Relaxed structures from a DFT study of an adlayer of Al(CH3) on Rh(100)

They can include metastable forms and reference structures, such as a clean host or a free molecule. Learned potentials proposed many of the starting structures, and made any amorphous part.

A slab (AlCH3Rh80), relaxed in rev-vdW-DF2 with the first 48 atoms held:
85
Lattice="10.7803 0 0 0 10.7803 0 0 0 27.5" pbc="T T F"
Rh 0 0 6
Rh 2.695 0 6
Rh 5.39 0 6
Rh 8.085 0 6
Rh 0 2.695 6
Rh 2.695 2.695 6
Rh 5.39 2.695 6
Rh 8.085 2.695 6
Rh 0 5.39 6
Rh 2.695 5.39 6
Rh 5.39 5.39 6
Rh 8.085 5.39 6
Rh 0 8.085 6
Rh 2.695 8.085 6
Rh 5.39 8.085 6
Rh 8.085 8.085 6
Rh 1.347 1.347 7.906
Rh 4.043 1.347 7.906
Rh 6.738 1.347 7.906
Rh 9.433 1.347 7.906
Rh 1.347 4.043 7.906
Rh 4.043 4.043 7.906
Rh 6.738 4.043 7.906
Rh 9.433 4.043 7.906
Rh 1.347 6.738 7.906
Rh 4.043 6.738 7.906
Rh 6.738 6.738 7.906
Rh 9.433 6.738 7.906
Rh 1.347 9.433 7.906
Rh 4.043 9.433 7.906
Rh 6.738 9.433 7.906
Rh 9.433 9.433 7.906
Rh 0 0 9.811
Rh 2.695 0 9.811
Rh 5.39 0 9.811
Rh 8.085 0 9.811
Rh 0 2.695 9.811
Rh 2.695 2.695 9.811
Rh 5.39 2.695 9.811
Rh 8.085 2.695 9.811
Rh 0 5.39 9.811
Rh 2.695 5.39 9.811
Rh 5.39 5.39 9.811
Rh 8.085 5.39 9.811
Rh 0 8.085 9.811
Rh 2.695 8.085 9.811
Rh 5.39 8.085 9.811
Rh 8.085 8.085 9.811
Rh 4.043 1.348 11.739
Rh 9.433 1.345 11.738
Rh 1.339 1.356 11.725
Rh 6.746 1.356 11.725
Rh 1.35 4.043 11.738
Rh 4.043 4.043 11.742
Rh 6.735 4.043 11.738
Rh 9.433 4.043 11.732
Rh 1.339 6.729 11.725
Rh 4.043 6.737 11.739
Rh 6.746 6.729 11.725
Rh 9.433 6.741 11.738
Rh 1.347 9.433 11.739
Rh 4.043 9.433 11.737
Rh 6.738 9.433 11.739
Rh 9.433 9.433 11.742
Rh 0.001 0.004 13.559
Rh 2.692 0.003 13.572
Rh 5.393 0.003 13.573
Rh 8.084 0.004 13.559
Rh 0.001 2.694 13.557
Rh 2.691 2.694 13.559
Rh 5.394 2.694 13.559
Rh 8.084 2.694 13.557
Rh 0.001 5.391 13.557
Rh 2.691 5.391 13.559
Rh 5.394 5.391 13.559
Rh 8.084 5.391 13.557
Rh 0.001 8.081 13.559
Rh 2.692 8.082 13.572
Rh 5.393 8.082 13.572
Rh 8.084 8.081 13.559
Al 4.042 9.432 15.277
C 4.033 9.43 17.24
H 3.691 8.456 17.62
H 5.045 9.623 17.626
H 3.357 10.211 17.619

A slab (Al4C4H12Rh80), relaxed in rev-vdW-DF2 with the first 48 atoms held:
100
Lattice="10.7803 0 0 0 10.7803 0 0 0 27.5" pbc="T T F"
Rh 0 0 6
Rh 2.695 0 6
Rh 5.39 0 6
Rh 8.085 0 6
Rh 0 2.695 6
Rh 2.695 2.695 6
Rh 5.39 2.695 6
Rh 8.085 2.695 6
Rh 0 5.39 6
Rh 2.695 5.39 6
Rh 5.39 5.39 6
Rh 8.085 5.39 6
Rh 0 8.085 6
Rh 2.695 8.085 6
Rh 5.39 8.085 6
Rh 8.085 8.085 6
Rh 1.347 1.347 7.906
Rh 4.043 1.347 7.906
Rh 6.738 1.347 7.906
Rh 9.433 1.347 7.906
Rh 1.347 4.043 7.906
Rh 4.043 4.043 7.906
Rh 6.738 4.043 7.906
Rh 9.433 4.043 7.906
Rh 1.347 6.738 7.906
Rh 4.043 6.738 7.906
Rh 6.738 6.738 7.906
Rh 9.433 6.738 7.906
Rh 1.347 9.433 7.906
Rh 4.043 9.433 7.906
Rh 6.738 9.433 7.906
Rh 9.433 9.433 7.906
Rh 0 0 9.811
Rh 2.695 0 9.811
Rh 5.39 0 9.811
Rh 8.085 0 9.811
Rh 0 2.695 9.811
Rh 2.695 2.695 9.811
Rh 5.39 2.695 9.811
Rh 8.085 2.695 9.811
Rh 0 5.39 9.811
Rh 2.695 5.39 9.811
Rh 5.39 5.39 9.811
Rh 8.085 5.39 9.811
Rh 0 8.085 9.811
Rh 2.695 8.085 9.811
Rh 5.39 8.085 9.811
Rh 8.085 8.085 9.811
Rh 1.331 1.347 11.719
Rh 6.754 1.347 11.724
Rh 9.43 1.347 11.748
Rh 1.351 4.043 11.748
Rh 4.026 4.043 11.724
Rh 9.449 4.043 11.72
Rh 1.331 6.738 11.72
Rh 6.754 6.738 11.725
Rh 9.43 6.738 11.748
Rh 1.351 9.433 11.748
Rh 4.026 9.433 11.724
Rh 9.449 9.433 11.72
Rh 4.046 1.347 11.756
Rh 6.734 4.043 11.756
Rh 4.046 6.738 11.756
Rh 6.734 9.433 11.756
Rh 0 0 13.56
Rh 5.39 0 13.599
Rh 8.093 0.002 13.576
Rh 0 2.695 13.56
Rh 2.688 2.697 13.576
Rh 5.39 2.695 13.599
Rh 8.092 2.693 13.576
Rh 0 5.39 13.56
Rh 2.688 5.388 13.576
Rh 5.39 5.39 13.599
Rh 8.092 5.392 13.576
Rh 0 8.085 13.56
Rh 2.688 8.087 13.576
Rh 5.39 8.085 13.599
Rh 8.092 8.083 13.576
Rh 2.688 10.778 13.576
Al 6.702 1.347 15.291
Al 4.077 4.042 15.291
Al 6.702 6.737 15.291
Al 4.078 9.433 15.291
C 6.817 1.345 17.256
C 3.959 4.034 17.255
C 6.816 6.735 17.256
C 3.959 9.435 17.255
H 7.377 0.463 17.604
H 7.341 2.246 17.61
H 3.412 3.143 17.6
H 3.421 4.926 17.61
H 7.377 5.854 17.605
H 7.338 7.637 17.61
H 3.384 8.563 17.604
H 3.45 10.346 17.607
H 5.814 1.323 17.709
H 4.961 4.026 17.711
H 5.813 6.711 17.709
H 4.96 9.397 17.711

A slab (Al4C4H12Rh80), relaxed in rev-vdW-DF2 with the first 48 atoms held:
100
Lattice="10.7803 0 0 0 10.7803 0 0 0 27.5" pbc="T T F"
Rh 0 0 6
Rh 2.695 0 6
Rh 5.39 0 6
Rh 8.085 0 6
Rh 0 2.695 6
Rh 2.695 2.695 6
Rh 5.39 2.695 6
Rh 8.085 2.695 6
Rh 0 5.39 6
Rh 2.695 5.39 6
Rh 5.39 5.39 6
Rh 8.085 5.39 6
Rh 0 8.085 6
Rh 2.695 8.085 6
Rh 5.39 8.085 6
Rh 8.085 8.085 6
Rh 1.347 1.347 7.906
Rh 4.043 1.347 7.906
Rh 6.738 1.347 7.906
Rh 9.433 1.347 7.906
Rh 1.347 4.043 7.906
Rh 4.043 4.043 7.906
Rh 6.738 4.043 7.906
Rh 9.433 4.043 7.906
Rh 1.347 6.738 7.906
Rh 4.043 6.738 7.906
Rh 6.738 6.738 7.906
Rh 9.433 6.738 7.906
Rh 1.347 9.433 7.906
Rh 4.043 9.433 7.906
Rh 6.738 9.433 7.906
Rh 9.433 9.433 7.906
Rh 0 0 9.811
Rh 2.695 0 9.811
Rh 5.39 0 9.811
Rh 8.085 0 9.811
Rh 0 2.695 9.811
Rh 2.695 2.695 9.811
Rh 5.39 2.695 9.811
Rh 8.085 2.695 9.811
Rh 0 5.39 9.811
Rh 2.695 5.39 9.811
Rh 5.39 5.39 9.811
Rh 8.085 5.39 9.811
Rh 0 8.085 9.811
Rh 2.695 8.085 9.811
Rh 5.39 8.085 9.811
Rh 8.085 8.085 9.811
Rh 1.363 1.348 11.725
Rh 4.043 1.347 11.747
Rh 6.723 1.347 11.725
Rh 4.043 4.06 11.719
Rh 9.433 4.057 11.726
Rh 1.365 6.738 11.719
Rh 4.043 6.738 11.748
Rh 6.72 6.738 11.719
Rh 9.433 6.738 11.747
Rh 4.043 9.415 11.719
Rh 9.433 9.418 11.725
Rh 9.433 1.348 11.764
Rh 1.344 4.039 11.752
Rh 6.741 4.039 11.752
Rh 1.344 9.436 11.752
Rh 6.741 9.436 11.752
Rh 2.701 0 13.573
Rh 5.384 0 13.573
Rh 0.007 2.702 13.604
Rh 2.701 2.695 13.573
Rh 5.384 2.695 13.573
Rh 8.078 2.702 13.605
Rh 0 5.397 13.573
Rh 2.697 5.392 13.561
Rh 5.388 5.392 13.561
Rh 8.085 5.397 13.573
Rh 0 8.079 13.573
Rh 2.697 8.083 13.561
Rh 5.388 8.083 13.561
Rh 8.085 8.079 13.573
Rh 0.007 10.773 13.604
Rh 8.078 10.773 13.604
Al 1.323 1.349 15.292
Al 6.762 1.346 15.292
Al 9.432 4.018 15.292
Al 9.433 9.458 15.292
C 6.612 1.34 17.254
C 1.475 1.352 17.254
C 9.434 4.164 17.254
C 9.432 9.315 17.254
H 6.336 0.336 17.613
H 2.249 0.637 17.573
H 5.833 2.049 17.575
H 1.759 2.353 17.613
H 8.442 4.473 17.616
H 10.171 4.917 17.575
H 8.689 8.57 17.578
H 10.422 8.996 17.616
H 0.525 1.066 17.729
H 7.561 1.632 17.729
H 9.695 3.204 17.726
H 9.182 10.278 17.724

A slab (Al4C4H12Rh80), relaxed in rev-vdW-DF2 with the first 48 atoms held:
100
Lattice="10.7803 0 0 0 10.7803 0 0 0 27.5" pbc="T T F"
Rh 0 0 6
Rh 2.695 0 6
Rh 5.39 0 6
Rh 8.085 0 6
Rh 0 2.695 6
Rh 2.695 2.695 6
Rh 5.39 2.695 6
Rh 8.085 2.695 6
Rh 0 5.39 6
Rh 2.695 5.39 6
Rh 5.39 5.39 6
Rh 8.085 5.39 6
Rh 0 8.085 6
Rh 2.695 8.085 6
Rh 5.39 8.085 6
Rh 8.085 8.085 6
Rh 1.347 1.347 7.906
Rh 4.043 1.347 7.906
Rh 6.738 1.347 7.906
Rh 9.433 1.347 7.906
Rh 1.347 4.043 7.906
Rh 4.043 4.043 7.906
Rh 6.738 4.043 7.906
Rh 9.433 4.043 7.906
Rh 1.347 6.738 7.906
Rh 4.043 6.738 7.906
Rh 6.738 6.738 7.906
Rh 9.433 6.738 7.906
Rh 1.347 9.433 7.906
Rh 4.043 9.433 7.906
Rh 6.738 9.433 7.906
Rh 9.433 9.433 7.906
Rh 0 0 9.811
Rh 2.695 0 9.811
Rh 5.39 0 9.811
Rh 8.085 0 9.811
Rh 0 2.695 9.811
Rh 2.695 2.695 9.811
Rh 5.39 2.695 9.811
Rh 8.085 2.695 9.811
Rh 0 5.39 9.811
Rh 2.695 5.39 9.811
Rh 5.39 5.39 9.811
Rh 8.085 5.39 9.811
Rh 0 8.085 9.811
Rh 2.695 8.085 9.811
Rh 5.39 8.085 9.811
Rh 8.085 8.085 9.811
Rh 1.331 1.347 11.72
Rh 6.754 1.347 11.724
Rh 9.43 1.347 11.748
Rh 1.351 4.043 11.748
Rh 4.026 4.043 11.724
Rh 9.449 4.043 11.72
Rh 1.331 6.737 11.72
Rh 6.754 6.737 11.724
Rh 9.43 6.738 11.748
Rh 1.351 9.433 11.748
Rh 4.026 9.433 11.724
Rh 9.449 9.433 11.72
Rh 4.046 1.347 11.756
Rh 6.734 4.043 11.756
Rh 4.046 6.737 11.756
Rh 6.734 9.433 11.756
Rh 0 0 13.56
Rh 5.39 0 13.6
Rh 8.093 0.002 13.577
Rh 0 2.695 13.56
Rh 2.688 2.697 13.576
Rh 5.39 2.695 13.598
Rh 8.093 2.693 13.576
Rh 0 5.39 13.56
Rh 2.688 5.388 13.577
Rh 5.39 5.39 13.6
Rh 8.092 5.392 13.577
Rh 0 8.085 13.56
Rh 2.688 8.087 13.576
Rh 5.39 8.085 13.598
Rh 8.093 8.083 13.576
Rh 2.688 10.778 13.577
Al 6.703 1.349 15.291
Al 4.078 4.041 15.291
Al 6.703 6.74 15.291
Al 4.078 9.431 15.291
C 6.82 1.361 17.255
C 3.961 4.027 17.255
C 6.819 6.752 17.256
C 3.961 9.418 17.255
H 7.392 0.49 17.611
H 7.333 2.272 17.6
H 3.482 3.098 17.602
H 3.357 4.877 17.61
H 7.393 5.883 17.611
H 7.328 7.665 17.601
H 3.484 8.488 17.602
H 3.356 10.267 17.609
H 5.819 1.331 17.711
H 4.961 4.095 17.711
H 5.817 6.719 17.71
H 4.961 9.487 17.71

A slab (Al4C4H12Rh80), relaxed in rev-vdW-DF2 with the first 48 atoms held:
100
Lattice="10.7803 0 0 0 10.7803 0 0 0 27.5" pbc="T T F"
Rh 0 0 6
Rh 2.695 0 6
Rh 5.39 0 6
Rh 8.085 0 6
Rh 0 2.695 6
Rh 2.695 2.695 6
Rh 5.39 2.695 6
Rh 8.085 2.695 6
Rh 0 5.39 6
Rh 2.695 5.39 6
Rh 5.39 5.39 6
Rh 8.085 5.39 6
Rh 0 8.085 6
Rh 2.695 8.085 6
Rh 5.39 8.085 6
Rh 8.085 8.085 6
Rh 1.347 1.347 7.906
Rh 4.043 1.347 7.906
Rh 6.738 1.347 7.906
Rh 9.433 1.347 7.906
Rh 1.347 4.043 7.906
Rh 4.043 4.043 7.906
Rh 6.738 4.043 7.906
Rh 9.433 4.043 7.906
Rh 1.347 6.738 7.906
Rh 4.043 6.738 7.906
Rh 6.738 6.738 7.906
Rh 9.433 6.738 7.906
Rh 1.347 9.433 7.906
Rh 4.043 9.433 7.906
Rh 6.738 9.433 7.906
Rh 9.433 9.433 7.906
Rh 0 0 9.811
Rh 2.695 0 9.811
Rh 5.39 0 9.811
Rh 8.085 0 9.811
Rh 0 2.695 9.811
Rh 2.695 2.695 9.811
Rh 5.39 2.695 9.811
Rh 8.085 2.695 9.811
Rh 0 5.39 9.811
Rh 2.695 5.39 9.811
Rh 5.39 5.39 9.811
Rh 8.085 5.39 9.811
Rh 0 8.085 9.811
Rh 2.695 8.085 9.811
Rh 5.39 8.085 9.811
Rh 8.085 8.085 9.811
Rh 1.33 1.348 11.724
Rh 6.752 1.347 11.722
Rh 9.433 1.347 11.748
Rh 4.043 4.043 11.721
Rh 9.433 4.043 11.716
Rh 1.333 6.737 11.722
Rh 6.755 6.738 11.724
Rh 9.432 6.738 11.748
Rh 4.043 9.433 11.721
Rh 9.433 9.433 11.716
Rh 4.045 1.347 11.757
Rh 1.352 4.043 11.753
Rh 6.733 4.043 11.753
Rh 4.04 6.737 11.757
Rh 1.352 9.433 11.753
Rh 6.733 9.433 11.753
Rh 2.688 0.005 13.572
Rh 8.091 0.002 13.574
Rh 10.777 0 13.56
Rh 2.689 2.69 13.572
Rh 5.391 2.702 13.606
Rh 8.091 2.693 13.573
Rh 10.777 2.695 13.561
Rh 2.695 5.383 13.609
Rh 5.397 5.395 13.572
Rh 8.088 5.39 13.561
Rh 10.774 5.392 13.574
Rh 2.695 8.092 13.606
Rh 5.397 8.08 13.572
Rh 8.088 8.085 13.561
Rh 10.774 8.084 13.573
Rh 5.39 10.773 13.609
Al 6.71 1.348 15.293
Al 4.045 4.042 15.295
Al 1.376 6.739 15.293
Al 4.04 9.432 15.295
C 6.894 1.357 17.252
C 4.065 4.011 17.262
C 1.193 6.75 17.252
C 4.021 9.405 17.262
H 7.26 0.38 17.605
H 7.62 2.127 17.555
H 3.673 3.05 17.631
H 5.093 4.134 17.638
H 0.81 5.78 17.605
H 0.48 7.532 17.556
H 4.436 8.454 17.633
H 2.991 9.504 17.638
H 5.935 1.573 17.746
H 3.444 4.818 17.678
H 2.156 6.948 17.745
H 4.623 10.227 17.676

A slab (Al6C6H18Rh80), relaxed in rev-vdW-DF2 with the first 48 atoms held:
110
Lattice="10.7803 0 0 0 10.7803 0 0 0 27.5" pbc="T T F"
Rh 0 0 6
Rh 2.695 0 6
Rh 5.39 0 6
Rh 8.085 0 6
Rh 0 2.695 6
Rh 2.695 2.695 6
Rh 5.39 2.695 6
Rh 8.085 2.695 6
Rh 0 5.39 6
Rh 2.695 5.39 6
Rh 5.39 5.39 6
Rh 8.085 5.39 6
Rh 0 8.085 6
Rh 2.695 8.085 6
Rh 5.39 8.085 6
Rh 8.085 8.085 6
Rh 1.347 1.347 7.906
Rh 4.043 1.347 7.906
Rh 6.738 1.347 7.906
Rh 9.433 1.347 7.906
Rh 1.347 4.043 7.906
Rh 4.043 4.043 7.906
Rh 6.738 4.043 7.906
Rh 9.433 4.043 7.906
Rh 1.347 6.738 7.906
Rh 4.043 6.738 7.906
Rh 6.738 6.738 7.906
Rh 9.433 6.738 7.906
Rh 1.347 9.433 7.906
Rh 4.043 9.433 7.906
Rh 6.738 9.433 7.906
Rh 9.433 9.433 7.906
Rh 0 0 9.811
Rh 2.695 0 9.811
Rh 5.39 0 9.811
Rh 8.085 0 9.811
Rh 0 2.695 9.811
Rh 2.695 2.695 9.811
Rh 5.39 2.695 9.811
Rh 8.085 2.695 9.811
Rh 0 5.39 9.811
Rh 2.695 5.39 9.811
Rh 5.39 5.39 9.811
Rh 8.085 5.39 9.811
Rh 0 8.085 9.811
Rh 2.695 8.085 9.811
Rh 5.39 8.085 9.811
Rh 8.085 8.085 9.811
Rh 1.357 1.354 11.718
Rh 6.731 1.356 11.714
Rh 9.425 4.05 11.717
Rh 4.05 4.053 11.71
Rh 1.355 6.731 11.716
Rh 6.731 6.728 11.71
Rh 4.05 9.424 11.714
Rh 9.424 9.427 11.718
Rh 4.04 1.343 11.759
Rh 9.433 1.347 11.768
Rh 1.344 4.042 11.761
Rh 6.741 4.041 11.757
Rh 4.039 6.74 11.757
Rh 9.436 6.739 11.762
Rh 1.347 9.433 11.768
Rh 6.74 9.437 11.76
Rh 0 0 13.597
Rh 2.698 0.003 13.607
Rh 5.39 0 13.6
Rh 0.007 2.694 13.603
Rh 2.701 2.7 13.575
Rh 5.384 2.702 13.568
Rh 8.078 2.702 13.608
Rh 0 5.39 13.606
Rh 2.7 5.386 13.576
Rh 5.39 5.39 13.56
Rh 8.08 5.394 13.577
Rh 2.703 8.078 13.607
Rh 5.396 8.078 13.568
Rh 8.079 8.08 13.575
Rh 10.773 8.086 13.603
Rh 8.082 10.778 13.608
Al 1.336 1.328 15.298
Al 6.731 1.346 15.299
Al 9.453 4.024 15.3
Al 1.329 6.756 15.3
Al 4.047 9.434 15.299
Al 9.446 9.453 15.299
C 1.426 1.345 17.267
C 6.527 1.508 17.252
C 9.402 4.069 17.27
C 1.381 6.707 17.269
C 4.235 9.267 17.253
C 9.37 9.439 17.268
H 5.48 1.307 17.529
H 4.141 8.209 17.543
H 2.393 1.756 17.599
H 6.773 2.531 17.573
H 8.693 4.837 17.617
H 2.032 5.888 17.614
H 8.45 8.938 17.61
H 5.23 9.618 17.566
H 1.328 0.324 17.668
H 0.624 1.961 17.699
H 9.082 3.098 17.675
H 10.395 4.304 17.68
H 0.374 6.546 17.682
H 1.775 7.651 17.675
H 10.232 8.906 17.697
H 9.371 10.468 17.661
H 7.17 0.804 17.803
H 3.476 9.848 17.799

A slab (Al6C6H18Rh80), relaxed in rev-vdW-DF2 with the first 48 atoms held:
110
Lattice="10.7803 0 0 0 10.7803 0 0 0 27.5" pbc="T T F"
Rh 0 0 6
Rh 2.695 0 6
Rh 5.39 0 6
Rh 8.085 0 6
Rh 0 2.695 6
Rh 2.695 2.695 6
Rh 5.39 2.695 6
Rh 8.085 2.695 6
Rh 0 5.39 6
Rh 2.695 5.39 6
Rh 5.39 5.39 6
Rh 8.085 5.39 6
Rh 0 8.085 6
Rh 2.695 8.085 6
Rh 5.39 8.085 6
Rh 8.085 8.085 6
Rh 1.347 1.347 7.906
Rh 4.043 1.347 7.906
Rh 6.738 1.347 7.906
Rh 9.433 1.347 7.906
Rh 1.347 4.043 7.906
Rh 4.043 4.043 7.906
Rh 6.738 4.043 7.906
Rh 9.433 4.043 7.906
Rh 1.347 6.738 7.906
Rh 4.043 6.738 7.906
Rh 6.738 6.738 7.906
Rh 9.433 6.738 7.906
Rh 1.347 9.433 7.906
Rh 4.043 9.433 7.906
Rh 6.738 9.433 7.906
Rh 9.433 9.433 7.906
Rh 0 0 9.811
Rh 2.695 0 9.811
Rh 5.39 0 9.811
Rh 8.085 0 9.811
Rh 0 2.695 9.811
Rh 2.695 2.695 9.811
Rh 5.39 2.695 9.811
Rh 8.085 2.695 9.811
Rh 0 5.39 9.811
Rh 2.695 5.39 9.811
Rh 5.39 5.39 9.811
Rh 8.085 5.39 9.811
Rh 0 8.085 9.811
Rh 2.695 8.085 9.811
Rh 5.39 8.085 9.811
Rh 8.085 8.085 9.811
Rh 4.036 1.358 11.71
Rh 9.44 1.355 11.717
Rh 1.354 4.033 11.71
Rh 6.73 4.035 11.716
Rh 4.035 6.729 11.714
Rh 9.442 6.731 11.718
Rh 1.355 9.441 11.714
Rh 6.729 9.439 11.718
Rh 1.344 1.346 11.757
Rh 6.741 1.346 11.761
Rh 4.046 4.045 11.757
Rh 9.429 4.044 11.762
Rh 1.345 6.742 11.76
Rh 6.738 6.738 11.768
Rh 4.045 9.428 11.76
Rh 9.433 9.432 11.768
Rh 0.008 0.007 13.608
Rh 2.701 0.007 13.568
Rh 5.384 0.005 13.575
Rh 0.005 2.699 13.577
Rh 2.695 2.695 13.56
Rh 5.385 2.691 13.576
Rh 8.085 2.695 13.606
Rh 0.006 5.385 13.575
Rh 2.689 5.383 13.568
Rh 5.383 5.383 13.607
Rh 8.092 5.391 13.603
Rh 0.003 8.083 13.608
Rh 2.695 8.085 13.6
Rh 5.387 8.088 13.607
Rh 8.085 8.085 13.596
Rh 8.078 10.779 13.603
Al 9.413 1.329 15.3
Al 6.757 4.061 15.3
Al 4.037 6.739 15.299
Al 9.419 6.758 15.299
Al 1.355 9.431 15.299
Al 6.75 9.413 15.298
C 9.463 1.374 17.27
C 6.707 4.012 17.269
C 3.843 6.571 17.253
C 9.497 6.745 17.268
C 6.664 9.428 17.267
C 1.561 9.595 17.252
H 3.974 5.518 17.548
H 2.599 9.362 17.533
H 10.156 2.157 17.617
H 6.046 3.201 17.615
H 10.422 6.253 17.609
H 2.833 6.887 17.556
H 5.712 9.871 17.602
H 1.347 10.628 17.565
H 9.805 0.41 17.675
H 8.465 1.588 17.68
H 7.712 3.838 17.68
H 6.326 4.961 17.676
H 8.641 6.203 17.698
H 9.485 7.773 17.661
H 6.727 8.403 17.665
H 7.488 10.015 17.7
H 4.575 7.181 17.803
H 0.894 8.916 17.805

A slab (Al6C6H18Rh80), relaxed in rev-vdW-DF2 with the first 48 atoms held:
110
Lattice="10.7803 0 0 0 10.7803 0 0 0 27.5" pbc="T T F"
Rh 0 0 6
Rh 2.695 0 6
Rh 5.39 0 6
Rh 8.085 0 6
Rh 0 2.695 6
Rh 2.695 2.695 6
Rh 5.39 2.695 6
Rh 8.085 2.695 6
Rh 0 5.39 6
Rh 2.695 5.39 6
Rh 5.39 5.39 6
Rh 8.085 5.39 6
Rh 0 8.085 6
Rh 2.695 8.085 6
Rh 5.39 8.085 6
Rh 8.085 8.085 6
Rh 1.347 1.347 7.906
Rh 4.043 1.347 7.906
Rh 6.738 1.347 7.906
Rh 9.433 1.347 7.906
Rh 1.347 4.043 7.906
Rh 4.043 4.043 7.906
Rh 6.738 4.043 7.906
Rh 9.433 4.043 7.906
Rh 1.347 6.738 7.906
Rh 4.043 6.738 7.906
Rh 6.738 6.738 7.906
Rh 9.433 6.738 7.906
Rh 1.347 9.433 7.906
Rh 4.043 9.433 7.906
Rh 6.738 9.433 7.906
Rh 9.433 9.433 7.906
Rh 0 0 9.811
Rh 2.695 0 9.811
Rh 5.39 0 9.811
Rh 8.085 0 9.811
Rh 0 2.695 9.811
Rh 2.695 2.695 9.811
Rh 5.39 2.695 9.811
Rh 8.085 2.695 9.811
Rh 0 5.39 9.811
Rh 2.695 5.39 9.811
Rh 5.39 5.39 9.811
Rh 8.085 5.39 9.811
Rh 0 8.085 9.811
Rh 2.695 8.085 9.811
Rh 5.39 8.085 9.811
Rh 8.085 8.085 9.811
Rh 1.356 1.355 11.714
Rh 6.728 1.354 11.71
Rh 4.053 4.036 11.709
Rh 9.424 4.035 11.714
Rh 1.354 6.729 11.718
Rh 6.731 6.73 11.716
Rh 4.05 9.44 11.717
Rh 9.427 9.442 11.719
Rh 4.041 1.344 11.757
Rh 9.437 1.345 11.76
Rh 1.343 4.045 11.759
Rh 6.74 4.046 11.757
Rh 4.041 6.741 11.761
Rh 9.433 6.738 11.768
Rh 1.347 9.433 11.768
Rh 6.739 9.429 11.762
Rh 2.702 0.008 13.608
Rh 5.394 0.005 13.577
Rh 8.081 0.006 13.575
Rh 10.778 0.003 13.608
Rh 0 2.695 13.6
Rh 2.702 2.701 13.568
Rh 5.39 2.695 13.56
Rh 8.078 2.689 13.568
Rh 0.003 5.387 13.607
Rh 2.7 5.384 13.574
Rh 5.386 5.385 13.576
Rh 8.078 5.383 13.607
Rh 0 8.085 13.596
Rh 2.694 8.078 13.603
Rh 5.39 8.085 13.606
Rh 8.086 8.092 13.603
Al 1.346 1.355 15.299
Al 9.434 4.039 15.299
Al 1.328 6.748 15.298
Al 6.756 6.757 15.3
Al 4.024 9.413 15.3
Al 9.453 9.419 15.298
C 1.508 1.562 17.252
C 9.264 3.857 17.253
C 1.345 6.657 17.267
C 6.705 6.706 17.269
C 4.069 9.464 17.269
C 9.44 9.494 17.268
H 1.311 2.61 17.526
H 8.204 3.937 17.539
H 2.531 1.314 17.573
H 9.63 2.87 17.573
H 1.751 5.687 17.597
H 5.881 6.06 17.613
H 4.837 10.174 17.617
H 8.936 10.412 17.611
H 7.646 6.308 17.676
H 0.325 6.759 17.668
H 1.966 7.455 17.7
H 6.548 7.714 17.681
H 4.305 8.472 17.68
H 8.911 8.63 17.697
H 10.469 9.497 17.66
H 3.097 9.784 17.675
H 0.803 0.922 17.804
H 9.832 4.628 17.797

A slab (Al6C6H18Rh80), relaxed in rev-vdW-DF2 with the first 48 atoms held:
110
Lattice="10.7803 0 0 0 10.7803 0 0 0 27.5" pbc="T T F"
Rh 0 0 6
Rh 2.695 0 6
Rh 5.39 0 6
Rh 8.085 0 6
Rh 0 2.695 6
Rh 2.695 2.695 6
Rh 5.39 2.695 6
Rh 8.085 2.695 6
Rh 0 5.39 6
Rh 2.695 5.39 6
Rh 5.39 5.39 6
Rh 8.085 5.39 6
Rh 0 8.085 6
Rh 2.695 8.085 6
Rh 5.39 8.085 6
Rh 8.085 8.085 6
Rh 1.347 1.347 7.906
Rh 4.043 1.347 7.906
Rh 6.738 1.347 7.906
Rh 9.433 1.347 7.906
Rh 1.347 4.043 7.906
Rh 4.043 4.043 7.906
Rh 6.738 4.043 7.906
Rh 9.433 4.043 7.906
Rh 1.347 6.738 7.906
Rh 4.043 6.738 7.906
Rh 6.738 6.738 7.906
Rh 9.433 6.738 7.906
Rh 1.347 9.433 7.906
Rh 4.043 9.433 7.906
Rh 6.738 9.433 7.906
Rh 9.433 9.433 7.906
Rh 0 0 9.811
Rh 2.695 0 9.811
Rh 5.39 0 9.811
Rh 8.085 0 9.811
Rh 0 2.695 9.811
Rh 2.695 2.695 9.811
Rh 5.39 2.695 9.811
Rh 8.085 2.695 9.811
Rh 0 5.39 9.811
Rh 2.695 5.39 9.811
Rh 5.39 5.39 9.811
Rh 8.085 5.39 9.811
Rh 0 8.085 9.811
Rh 2.695 8.085 9.811
Rh 5.39 8.085 9.811
Rh 8.085 8.085 9.811
Rh 1.332 1.347 11.73
Rh 6.753 1.348 11.73
Rh 4.042 4.043 11.706
Rh 9.433 4.043 11.695
Rh 1.332 6.738 11.729
Rh 6.753 6.737 11.729
Rh 4.043 9.433 11.706
Rh 9.433 9.433 11.695
Rh 4.043 1.347 11.769
Rh 9.433 1.347 11.753
Rh 1.353 4.043 11.761
Rh 6.732 4.042 11.762
Rh 4.043 6.738 11.769
Rh 9.433 6.738 11.753
Rh 1.354 9.433 11.762
Rh 6.732 9.433 11.761
Rh 2.694 2.7 13.604
Rh 5.39 2.701 13.606
Rh 8.095 2.698 13.575
Rh 10.77 2.698 13.575
Rh 2.693 5.385 13.603
Rh 5.39 5.385 13.605
Rh 8.095 5.387 13.575
Rh 10.77 5.387 13.575
Rh 2.695 8.091 13.605
Rh 5.392 8.09 13.603
Rh 8.095 8.088 13.575
Rh 10.77 8.088 13.575
Rh 2.695 10.775 13.606
Rh 5.392 10.775 13.604
Rh 8.096 10.777 13.575
Rh 10.77 10.777 13.575
Al 1.369 1.347 15.286
Al 6.717 1.348 15.286
Al 4.036 4.044 15.313
Al 1.368 6.739 15.286
Al 6.717 6.736 15.286
Al 4.049 9.431 15.313
C 1.181 1.349 17.246
C 6.905 1.349 17.246
C 1.178 6.746 17.246
C 6.907 6.73 17.246
C 3.995 4.054 17.284
C 4.09 9.421 17.284
H 0.42 6.006 17.549
H 7.666 7.469 17.549
H 0.793 0.377 17.592
H 7.627 0.576 17.552
H 0.469 2.132 17.552
H 7.28 2.325 17.591
H 2.956 4.006 17.646
H 7.235 5.737 17.593
H 0.849 7.738 17.593
H 5.129 9.47 17.646
H 5.947 1.145 17.747
H 2.141 1.541 17.747
H 4.544 3.193 17.695
H 4.456 4.971 17.681
H 2.124 6.496 17.748
H 5.961 6.982 17.748
H 3.629 8.504 17.681
H 3.541 10.282 17.695
